First-principles data

crystal  system  theory  remark  result
3C-silicon carbide  Li_{C} center, charge +3, Li relaxed off the site, like an interstitial beside a vacancy, no free-carrier scattering, 1e20 defects/cm³  PBEsol (partly with r2SCAN force constants) + T-matrix and Boltzmann transport  the same calculation in r2SCAN missed its lab check on dopants that give free carriers; the defect's scattering is probably a little low; from a small supercell, whose images affect the defect strongly  mean phonon-defect scattering rate (2 THz) 0.56 ns⁻¹; mean phonon-defect scattering rate (3 THz) 4.4 ns⁻¹; mean phonon-defect scattering rate (4 THz) 33 ns⁻¹; mean phonon-defect scattering rate (6 THz) 220 ns⁻¹; mean phonon-defect scattering rate (8 THz) 140 ns⁻¹; mean phonon-defect scattering rate (12 THz) 120 ns⁻¹
zinc-blende boron phosphide  O_{P} center, charge +1, no free-carrier scattering, 1e20 defects/cm³  HSE06 (partly with r2SCAN force constants) + T-matrix and Boltzmann transport  the same calculation in r2SCAN missed its lab check on dopants that give free carriers  mean phonon-defect scattering rate (1.5 THz) 0.10 ns⁻¹; mean phonon-defect scattering rate (2 THz) 0.32 ns⁻¹; mean phonon-defect scattering rate (3 THz) 1.7 ns⁻¹; mean phonon-defect scattering rate (4 THz) 6.0 ns⁻¹; mean phonon-defect scattering rate (6 THz) 47 ns⁻¹; mean phonon-defect scattering rate (8 THz) 86 ns⁻¹